First-principles data

Within r2SCAN+rVV10, a single Mo adatom on TiN(111), with a full layer of NH in the places of the next N (remark: a lower site may have been missed; the adatom is metastable, as it's lower once it enters or rearranges the surface; it has partly or wholly broken a bond of the surface; an idealized termination) is found to have a shortest distance to an H atom at the most stable adsorption site of 1.78 angstrom, a height above the topmost atom of the clean surface at the most stable adsorption site of -0.03 angstrom, a Bader charge q in the most favorable site of 1.45 e and an adatom local spin magnetic moment, magnitude, by Hirshfeld analysis at the energetically most favourable site of 0.00 μB.

Within r2SCAN meta-GGA, the 11 O atoms (those within 4 Å of the defect) at interstitial H (charge -1; as H on metal; nearest metals In at 1.9 Å, In at 2.8 Å, In at 2.8 Å, In at 3.1 Å and In at 3.5 Å) in amorphous In2O3 (remark: not checked against measurements; a learned potential made the glass; usually not the lowest form at this charge; without the cell's charged background, about 0.2 eV higher per unit of positive charge) is found to have an initial-state ⟨E$_B$(defect) − E$_B$(no defect)⟩ for the O 1s level of the same atoms of -0.07 eV.

A defect pair of an aluminum monovacancy and boron substituting for aluminum in wurtzite aluminium nitride [P6$_3$mc] (charge -1, spin 1, about C1 symmetry) was studied in HSE06 hybrid DFT, where its summed spin population Σρ(Al) equals 0.01 electrons, its summed spin population Σρ(B) equals -0.01 electrons and its summed spin population Σρ(N) equals 2.00 electrons.

Within rev-vdW-DF2, monolayer H-MoTe$_2$ on a polar α-In$_2$Se$_3$-type Ga$_2$Te$_3$ monolayer (2×2 on √3×√3 cells, rotated by 30°, the polar layer strained to fit, the polar layer's dipole away from H-MoTe2, which lies on its sixfold side) (remark: not checked against measurements; rough, as the gap is nearly or fully closed) is found to have an electrostatic potential difference (top vacuum minus bottom vacuum) of -0.600 V.

The reaction Cd* + 2 F* + HNMe2(g) → Cd vacancy + CdF(NMe2)(g) + HF(g) at a top Cd atom (originally bonded to 7 F) on CdF2(111) (1.50 nm² cell) was studied in r2SCAN+rVV10 (remark: this method missed its lab check on which materials etch), where its energy of the overall reaction per atom removed equals 5.37 eV.

An O atom (bonded to 4 Ga; to 3 Ga without the defect; 2.29 Å from the defect) at interstitial H (charge -1; as H on metal; nearest metals Ga at 1.6 Å, Ga at 1.8 Å, Ga at 2.8 Å, Ga at 2.8 Å and Ga at 3.0 Å) in amorphous Ga2O3 was studied in r2SCAN meta-GGA (remark: such values missed their lab check; a learned potential made the glass; usually not the lowest form at this charge; includes a lasting rearrangement of the glass), where its nuclear quadrupole coupling constant C_Q of ¹⁷O equals 2.57 MHz and its asymmetry parameter of the nuclear quadrupole interaction equals 0.41.

Pca2₁ HfO$_2$ with Ba on 3.12% and Nb on 6.25% of the cation sites (stress-free, one quasi-random Hf29Nb2BaO64 cell, uniform polarization reversal with oxygen crossing the cation planes, through Pbcm) was studied in DFT-LDA (remark: the same calculation in r2SCAN+rVV10 missed its lab check; real films switch at far lower fields), where its forward intrinsic coercive field (maximum-slope estimate from the switching path) equals 18.1 MV/cm and its E$_c$ (intrinsic, max. path slope, backward) equals 18.7 MV/cm.

Br bound to a monovacancy in aluminium [Fm$\bar{3}$m] (Br next to 12 Al, including the vacancy's formation, Br taken from HBr with release of H2) was studied in r2SCAN meta-GGA (remark: not checked against measurements), where its E$_{sol}$ (no ZPE) equals 2.77 eV and its ZPE-corrected solution energy equals 2.76 eV.

Within LDA on r2SCAN+rVV10 geometries, a Pca2_1 ZrO$_2$ (001) slab in vacuum (6 cation layers) (polar axis c, 1×2 cell, with 2 × (OH⁻ added on the positive face and H⁺ added on the negative face), doped with 2 Lu for Zr and 1 O vacancy per 53 Å² cell, dopants in the middle layers) (remark: not checked against measurements; the doped film is only metastable; includes a rearrangement of a face) is found to have a Lu solution energy with bixbyite Lu$_2$O$_3$ as source and monoclinic ZrO$_2$ as sink of -0.060 eV per Lu.

the saddle-point configuration for an inward O hop at the Sc-terminated ScSi(010) surface (axes c < a < b, the most weakly bound atom of an adsorbed layer of 5.2 O atoms/nm² (3 per cell), with the others left on the surface, between its most stable site on the surface and that up to 2.15 Å deep) was studied in rev-vdW-DF2, where its lower of the two O vibrational frequencies perpendicular to the path (host atoms fixed) equals 291 cm⁻¹ and its ν$_⊥$(O) (higher of two modes perpendicular to the path, fixed host) equals 535 cm⁻¹.

the gas-phase protolysis Al(CH3)2Cl + PH3 → Al(CH3)2(PH2) + HCl was studied in ωB97M-V//ωB97X-D3(BJ), where its H(products) − H(reactants) at 298 K equals 127.0 kJ/mol, its reaction Gibbs free energy (T = 100 °C, p = 1 bar) equals 125.3 kJ/mol, its reaction Gibbs free energy (T = 200 °C, p = 1 bar) equals 124.6 kJ/mol, its reaction Gibbs free energy (T = 300 °C, p = 1 bar) equals 123.7 kJ/mol and its reaction Gibbs free energy (T = 400 °C, p = 1 bar) equals 122.7 kJ/mol.

Bi/W(110), single adatom at a close-packed step was studied in transition-state theory on RPBE with r2SCAN+rVV10's prefactor (remark: the same calculation in r2SCAN+rVV10 missed its lab check on barriers), where its terrace diffusion hop rate per path at 25 °C equals 1500 s⁻¹, its terrace diffusion hop rate per path at 100 °C equals 96000 s⁻¹, its terrace diffusion hop rate per path at 250 °C equals 1.1e+07 s⁻¹ and its terrace diffusion hop rate per path at 400 °C equals 1.5e+08 s⁻¹.

Within r2SCAN+rVV10, an Si2N• center near the Si$_2$N$_2$O/Si(001) interface (3.2 Å into the amorphous Si2N2O from interface 2, total charge 0, reaction: N• + H2 → N-H + H) (remark: one path at one site in one model; only one step of a longer route, starting from an intermediate; not checked against measurements) is found to have a barrier height for the reverse reaction of 0.65 eV.

WC [P-6m2] (WC-type structure, in biaxial tension in (0001), equal strains in the plane, free along its normal) was studied in r2SCAN meta-GGA (remark: not checked against measurements; approximate; only a few wavevectors were tested), where its σ$_{true}$ at first loss of stability (by phonon softening) equals 68.6 GPa and its biaxial engineering strain at first instability equals 14.1 %.

La substituting for Hf in a TiN(001)/monoclinic HfO$_2$(010)/TiN(001) stack carrying 3.7 extra O atoms per nm² (5.9 Å from the electrode's outer plane at interface 1, in the monoclinic HfO2, at a site bonded to 7 O, 9.4×10¹³ per cm²) was studied in LAK (remark: one site in one model; not checked against measurements), where its defect formation energy with E$_F$ fixed at the electrode's Fermi level and bulk dhcp La and hcp Hf as reservoirs equals 1.99 eV.

an extra Cl atom in amorphous W4N (in one cell, at the highest saddle of the easiest endless path, with nearby atoms W 2.29, W 2.33, W 2.37, N 2.58, W 2.58, W 2.83, W 2.90 Å away, without zero-point energy) was studied in PBEsol on rescaled r2SCAN geometries (remark: not checked against measurements; for H in metallic glasses such barriers are mostly above the measured ones; a learned potential made the glass), where its activation energy for permeation per atom relative to Cl$_2$ gas equals 2.84 eV and its diffusivity activation energy (E$_a$) equals 2.83 eV.

Within HSE06 hybrid DFT, Al on Ti's site next to a vacancy of O in tetragonal SrTiO3 [I4/mcm] (charge +2, spin 1/2, on the O site with 4 Sr and 2 Ti at a mean 2.49 Å, about C1 symmetry, nucleus: Sr with 11 O at 2.64 to 2.80 Å, 2.67 Å from the atom with the most spin) (remark: some of the distortion may be the host's own) is found to have a C$_Q$(⁸⁷Sr) of -23.7 MHz, a nuclear quadrupole coupling asymmetry η of 0.50, a Voronoi spin population of the atom of -0.005 electrons, a PAW-sphere s spin population of the atom of -0.004 electrons and an integrated d spin density inside the atomic PAW sphere of -0.003 electrons.

Within DFT (PBEsol), the palladium–vacancy pair in face-centered cubic platinum (in the lowest form on its migration path) (remark: a rival form or path lies close; this method missed its lab check) is found to have a trace of the relaxation volume tensor of -7.3 Å³.

Within HISS + one-dimensional multiphonon theory with HSE06 coupling, chlorine substituting for selenium in 2H-tungsten(IV) selenide [P6$_3$/mmc] (net spin 0 μB at charge +1 and 1 μB at charge 0) (remark: the carrier changes its orbital on the way; such values missed their lab check badly, and real capture can be far faster) is found to have a hole capture cross-section σ$_p$ at 300 K via direct multiphonon emission, defect charge q = 0 before capture of 2.1e-21 cm².

Within HSE06 ΔSCF, a Si atom (bonded to 3 Si at 2.35 to 2.54 Å; 2.1 Å from the defect's centre; 6.2 Å into the Si0.75Ge0.25 from the interface) at a Ge vacancy (charge 0; 7.7 Å into the Si0.75Ge0.25 from the interface) in a stack of SiO$_2$/Si$_{0.75}$Ge$_{0.25}$(001) system with the in-plane lattice parameter fixed to that of Si (remark: atoms' shifts narrowly missed their lab check; one small model of the interface; the alloy is an ordered stand-in; the frozen core made Si's shifts 12% too large in test molecules) is found to have a defect-induced shift in the Si 2p binding energy of the same atom of 0.03 eV.

Within ωB97M-V//ωB97X-D3(BJ), the gas-phase InH(CH$_3$)$_2$···AlH$_3$ adduct formed prior to ligand exchange to InH$_2$(CH$_3$) and AlH$_2$(CH$_3$) (singlet) (remark: not checked against measurements) is found to have a ΔH(298 K) relative to separated reactants of -116.6 kJ/mol.

Within r2SCAN+rVV10, the band of the skeletal bend at Hf bonded to six O (mixed with the skeletal bend at Hf bonded to Cl and six O; antisymmetric Hf-O stretch of OH bonded to two Hf; one mode per cell) at the reacting site after the step O-H* + O-HfCl3* → (O)2HfCl2* + HCl (earlier: HfCl4 binds at O-H and loses Cl as HCl) on amorphous HfO$_2$ surface with 6.7 OH groups per nm² (1.2 nm² cell) (remark: not checked against measurements; one small patch, and a learned potential made the glass; the product may have lower forms; less sure, as it couples to atoms that were held) is found to have an infrared band strength per cell for out-of-plane polarisation of 1.6 km/mol.

A Zn atom (neighbours O at 1.96, 1.97, 2.02 and 2.37 Å; H at 1.64 Å; nearest metal In at 2.97 Å; 1.64 Å from the defect) at interstitial H (charge -1; as H on metal; nearest metals Zn at 1.6 Å, In at 1.8 Å, Zn at 2.3 Å, Zn at 3.3 Å and In at 3.4 Å) in amorphous In-Zn oxide (In:Zn = 1:2) was studied in HSE06 on r2SCAN geometries (remark: such values missed their lab check; a learned potential made the glass; usually not the lowest form at this charge; the sign means little, as η is near 1), where its ⁶⁷Zn quadrupolar coupling constant C_Q equals 8.5 MHz and its asymmetry parameter of the nuclear quadrupole interaction equals 0.92.

Within r2SCAN on HSE06 geometries, a defect pair of a nitrogen monovacancy and beryllium substituting for boron in zinc-blende boron nitride (charge -1, spin 1/2, about Cs symmetry, nucleus: B with 4 N at 1.56 to 1.57 Å, 2.5 Å from the atom with the most spin) (remark: in a test radical the isotropic part was over 25% off the all-electron value) is found to have an isotropic ¹¹B hyperfine coupling constant of 13.8 MHz and a dipolar hyperfine coupling T of ¹¹B (A∥ = a$_{iso}$ + 2T) of 1.22 MHz.

the loss of H⁺ from the neutral complex [La(C$_2$H$_5$O$_7$P$_2$)(H$_2$O)$_5$] to give [La(C$_2$H$_4$O$_7$P$_2$)(H$_2$O)$_5$]⁻ in water (ligand, in any protonation state: 1-hydroxyethane-1,1-diphosphonate) was studied in r2SCAN-D4/SMD//B3LYP-D4 with no outer waters and a literature proton hydration energy (remark: the same calculation in ωB97M-V/SMD missed its lab check; the method's mean absolute error on like measurements is 4.0 log units), where its acid dissociation constant (pKa) at 25 °C equals 10.4.

Pca2₁ ZrO$_2$ with 6.25% Sn on the cation sites ((001) film at -2% biaxial strain, one quasi-random Zr30Sn2O64 cell, uniform polarization reversal through the tetragonal structure) was studied in DFT (PBEsol) (remark: not checked against measurements), where its ferroelectric switching barrier equals 41.9 meV per formula unit, its energy difference between the reversed and initial states at fixed dopant positions equals 0.7 meV per formula unit and its ½ΔP on switching, c-axis component equals 59.7 μC cm⁻².

Within HSE06 on r2SCAN+rVV10 geometries, Hf$_{0.5}$Zr$_{0.5}$O$_2$ (monoclinic, P21/c) (clamped to the polar phase's (011) plane at +1% biaxial strain, in its own lowest orientation, one quasi-random Hf16Zr16O64 cell) (remark: not checked against measurements) is found to have a HOMO energy relative to the polar Pca2_1 film, anion-aligned of -0.10 eV and a CBM relative to the polar Pca21 film's CBM, anion-aligned of -0.26 eV.

Within HSE06 hybrid DFT, a defect pair of an oxygen monovacancy and lanthanum substituting for hafnium in ordered Hf$_{0.5}$Zr$_{0.5}$O$_2$ [Pc] (polar orthorhombic phase, Hf and Zr in alternate (001) planes, charge 0, spin 1/2, on the O site with 2 Hf and 1 Zr at a mean 2.11 Å, about C1 symmetry, nucleus: O with 1 Hf at 2.10 Å, 2 Zr at 2.13 to 2.26 Å and 1 La at 2.49 Å, 5.95 Å from the atom with the most spin) (remark: the sign means little, as η is near 1) is found to have a ¹⁷O C$_Q$ of -1.40 MHz and a nuclear quadrupole coupling asymmetry η of 0.97.

A Ga atom (bonded to 4 O at 1.82 to 1.93 Å) in amorphous Ga-Zn-O with Ga:Zn = 2:1 (defect-free, quenched sample 6) was studied in HSE06 on r2SCAN geometries (remark: such values missed their lab check; a learned potential made the glass), where its ⁷¹Ga C_Q equals -21.8 MHz.

gaseous MgH(NEt2) (name: (diethylamido)hydridomagnesium) was studied in ωB97M-V without VV10//ωB97X-D3(BJ) (remark: not checked against measurements), where its electronic contribution to the mean static polarizability equals 13.4 Å³.

Within dielectric-dependent r2SCAN hybrid on r2SCAN geometries, Sn on Ga's site at the As core of the perfect 60° dislocation in gallium monoarsenide [F$\bar{4}$3m] (Burgers vector 1/2⟨110⟩, line along ⟨110⟩, glide plane (111), core structure: glide set, with a 5/7 ring and a single period, one defect per 16.0 Å of line) (remark: the same calculation in r2SCAN missed its lab check in Si; includes the potential of a charged line, which depends on the cell) is found to have a defect–dislocation interaction energy at defect charge q = +1, with attraction counted as positive of 0.28 eV.

Within PBEsol ΔSCF on HSE06 geometries, an O atom (bonded to 4 In at 2.10 to 2.17 Å; 3.0 Å from the defect's centre; 2.4 Å into the amorphous In2O3 from the interface) at an O vacancy with added N (charge -1; at the interface) in a stack of amorphous HfO$_2$ film on amorphous In$_2$O$_3$ (remark: atoms' shifts narrowly missed their lab check; one small model of the interface) is found to have an oxygen 1s binding energy minus its average over the interior of the amorphous In$_2$O$_3$ lacking the defect of -0.63 eV, an oxygen 1s chemical shift excluding final-state screening, referred to the average photoemission line inside the amorphous In$_2$O$_3$ film without the defect of -0.75 eV and a core-hole relaxation contribution to the O 1s chemical shift vs. the defect-free a-In$_2$O$_3$ interior average of 0.12 eV.